DFT results

Task: estimate the HSE06 result for WMoN (space group P2/m) (remark: doubtful: it includes the strain energy of another functional's geometry).
Answer: ΔEf -0.14 eV atom⁻¹